Calculated properties

When polar orthorhombic (Pca21) Hf0.5Zr0.5O2 with Li on 6.25% of the cation sites and compensating vacancies on 4.69% of the O sites (stress-free, one quasi-random Hf15Zr15Li2O61 cell) is calculated with r2SCAN+rVV10 (remark: the polar phase is strongly distorted), the effective coordination number of O is 3.3 and the mean bond length of O is 2.125 Å. When layered hexagonal (held flat) Al0.75Sc0.25N with O on 6.25% of the anion sites and compensating vacancies on 2.08% of the cation sites (clamped to the wurtzite phase's (0001) plane at +3% biaxial strain, one quasi-random Al35Sc12N45O3 cell) is calculated with r2SCAN+rVV10, the effective coordination number of O is 3.0 and the mean bond length of O is 1.914 Å. We ran r2SCAN+rVV10 on layered hexagonal (held flat) Zn0.67Mg0.33O with Se on 8.33% of the anion sites (stress-free, one quasi-random Zn32Mg16O44Se4 cell) and found that its effective coordination number of O is 4.2 and its mean bond length of O is 2.023 Å. When Ba,Nb co-doped antipolar orthorhombic Pbca ZrO2 with 6.25% Ba and 12.5% Nb on the cation sites (fully relaxed, single Zr26Nb4Ba2O64 SQS) is calculated with r2SCAN+rVV10, the effective coordination number of O is 3.2 and the mean bond length of O is 2.132 Å.